We ran PBEsol, with HSE06's band energies on Zr2N2Se (space group P63/mmc) and found that its acoustic phonons' share of the holes' resistance, to the nearest 5% is 0.00 %, its momentum relaxation time of holes is 55 fs, its hole mobility along c, where the crystal is tetragonal, trigonal or hexagonal is 160 cm²/(V s), its hole mobility from full matrix elements, along the best axis is 180 cm²/(V s), its size of the Seebeck coefficient with 10¹⁸ holes per cm³, by that model is 400 μV/K and its holes' density-of-states mass on HSE06's bands is 0.62 mₑ. We ran PBEsol, with HSE06's band energies on zinc blende BeS (space group No. 216) and found that its acoustic phonons' share of the holes' resistance, to the nearest 5% is 25 %, its momentum relaxation time of holes is 60 fs, its size of the Seebeck coefficient with 10¹⁸ holes per cm³, by that model is 490 μV/K, its holes' density-of-states mass on HSE06's bands is 1.37 mₑ and its weighted hole mobility, the mobility times the density-of-states mass to the power 3/2 is 220 cm²/(V s). When CdI2-type HfS2 is calculated with PBEsol, with HSE06's band energies, the acoustic phonons' share of the holes' resistance, to the nearest 5% is 15 %, the momentum relaxation time of holes is 13 fs, the hole mobility along c, where the crystal is tetragonal, trigonal or hexagonal is 76 cm²/(V s), the hole mobility from full matrix elements, along the best axis is 76 cm²/(V s), the size of the Seebeck coefficient with 10¹⁸ holes per cm³, by that model is 480 μV/K and the holes' density-of-states mass on HSE06's bands is 1.32 mₑ. When ScAlCO (space group No. 186) is calculated with PBEsol, with HSE06's band energies, the acoustic phonons' share of the holes' resistance, to the nearest 5% is 10 %, the momentum relaxation time of holes is 28 fs, the hole mobility along c, where the crystal is tetragonal, trigonal or hexagonal is 17 cm²/(V s), the hole mobility from full matrix elements, along the best axis is 77 cm²/(V s), the size of the Seebeck coefficient with 10¹⁸ holes per cm³, by that model is 510 μV/K and the holes' density-of-states mass on HSE06's bands is 1.76 mₑ. We ran PBEsol, with HSE06's band energies on In3AlO6 (space group No. 146) (carriers: holes) and found that its acoustic phonons' share of the holes' resistance, to the nearest 5% is 10 % and its holes' density-of-states mass on HSE06's bands is 10.89 mₑ. When YAlCO (space group No. 186) is calculated with PBEsol, with HSE06's band energies, the acoustic phonons' share of the holes' resistance, to the nearest 5% is 20 %, the momentum relaxation time of holes is 23 fs, the hole mobility along c, where the crystal is tetragonal, trigonal or hexagonal is 13 cm²/(V s), the hole mobility from full matrix elements, along the best axis is 55 cm²/(V s), the size of the Seebeck coefficient with 10¹⁸ holes per cm³, by that model is 510 μV/K and the holes' density-of-states mass on HSE06's bands is 1.50 mₑ. We ran PBEsol, with HSE06's band energies on AgAl3As2Se2 (space group No. 115) and found that its acoustic phonons' share of the holes' resistance, to the nearest 5% is 5 %, its momentum relaxation time of holes is 34 fs, its hole mobility along c, where the crystal is tetragonal, trigonal or hexagonal is 50 cm²/(V s), its hole mobility from full matrix elements, along the best axis is 63 cm²/(V s), its size of the Seebeck coefficient with 10¹⁸ holes per cm³, by that model is 460 μV/K and its holes' density-of-states mass on HSE06's bands is 0.84 mₑ. When BeCdSn2P4 (space group No. 82) is calculated with PBEsol, with HSE06's band energies, the acoustic phonons' share of the holes' resistance, to the nearest 5% is 10 %, the momentum relaxation time of holes is 87 fs, the hole mobility along c, where the crystal is tetragonal, trigonal or hexagonal is 330 cm²/(V s), the hole mobility from full matrix elements, along the best axis is 370 cm²/(V s), the size of the Seebeck coefficient with 10¹⁸ holes per cm³, by that model is 380 μV/K and the holes' density-of-states mass on HSE06's bands is 0.47 mₑ. We ran PBEsol, with HSE06's band energies on wurtsalt ZnZrN2 (space group P3m1) and found that its acoustic phonons' share of the holes' resistance, to the nearest 5% is 10 %, its momentum relaxation time of holes is 40 fs, its hole mobility along c, where the crystal is tetragonal, trigonal or hexagonal is 50 cm²/(V s), its hole mobility from full matrix elements, along the best axis is 140 cm²/(V s), its size of the Seebeck coefficient with 10¹⁸ holes per cm³, by that model is 440 μV/K and its holes' density-of-states mass on HSE06's bands is 0.84 mₑ. When zinc blende MgSe is calculated with PBEsol, with HSE06's band energies, the acoustic phonons' share of the holes' resistance, to the nearest 5% is 25 %, the momentum relaxation time of holes is 13 fs, the hole mobility from full matrix elements, along the best axis is 17 cm²/(V s), the size of the Seebeck coefficient with 10¹⁸ holes per cm³, by that model is 540 μV/K, the holes' density-of-states mass on HSE06's bands is 2.11 mₑ and the weighted hole mobility is 52 cm²/(V s). When 2H-MoS2 (space group No. 194) is calculated with PBEsol, with HSE06's band energies, the acoustic phonons' share of the holes' resistance, to the nearest 5% is 60 %, the momentum relaxation time of holes is 170 fs, the hole mobility along c, where the crystal is tetragonal, trigonal or hexagonal is 240 cm²/(V s), the hole mobility from full matrix elements, along the best axis is 500 cm²/(V s), the size of the Seebeck coefficient with 10¹⁸ holes per cm³, by that model is 400 μV/K and the holes' density-of-states mass on HSE06's bands is 0.71 mₑ. We ran PBEsol, with HSE06's band energies on AgZn2GaSe4 (space group I-42m) and found that its acoustic phonons' share of the holes' resistance, to the nearest 5% is 5 %, its momentum relaxation time of holes is 31 fs, its hole mobility along c, where the crystal is tetragonal, trigonal or hexagonal is 84 cm²/(V s), its hole mobility from full matrix elements, along the best axis is 84 cm²/(V s), its size of the Seebeck coefficient with 10¹⁸ holes per cm³, by that model is 460 μV/K and its holes' density-of-states mass on HSE06's bands is 0.78 mₑ. When defect chalcopyrite ZnGa2Te4 (space group I-4) is calculated with PBEsol, with HSE06's band energies, the acoustic phonons' share of the holes' resistance, to the nearest 5% is 5 %, the momentum relaxation time of holes is 44 fs, the hole mobility along c, where the crystal is tetragonal, trigonal or hexagonal is 120 cm²/(V s), the hole mobility from full matrix elements, along the best axis is 150 cm²/(V s), the size of the Seebeck coefficient with 10¹⁸ holes per cm³, by that model is 420 μV/K and the holes' density-of-states mass on HSE06's bands is 0.55 mₑ. We ran PBEsol, with HSE06's band energies on Cs3ErS3 (space group No. 12) and found that its acoustic phonons' share of the holes' resistance, to the nearest 5% is 0.00 %, its momentum relaxation time of holes is 2 fs, its hole mobility from full matrix elements, along the best axis is 1 cm²/(V s), its size of the Seebeck coefficient with 10¹⁸ holes per cm³, by that model is 660 μV/K, its holes' density-of-states mass on HSE06's bands is 4.82 mₑ and its weighted hole mobility, the mobility times the density-of-states mass to the power 3/2 is 8 cm²/(V s). We ran PBEsol, with HSE06's band energies on orthorhombic InS and found that its acoustic phonons' share of the holes' resistance, to the nearest 5% is 5 %, its momentum relaxation time of holes is 30 fs, its hole mobility from full matrix elements, along the best axis is 160 cm²/(V s), its size of the Seebeck coefficient with 10¹⁸ holes per cm³, by that model is 410 μV/K, its holes' density-of-states mass on HSE06's bands is 0.72 mₑ and its weighted hole mobility is 75 cm²/(V s). When LiPN2 (space group No. 122) is calculated with PBEsol, with HSE06's band energies, the acoustic phonons' share of the holes' resistance, to the nearest 5% is 20 %, the momentum relaxation time of holes is 37 fs, the hole mobility along c, where the crystal is tetragonal, trigonal or hexagonal is 57 cm²/(V s), the hole mobility from full matrix elements, along the best axis is 57 cm²/(V s), the size of the Seebeck coefficient with 10¹⁸ holes per cm³, by that model is 590 μV/K and the holes' density-of-states mass on HSE06's bands is 3.24 mₑ.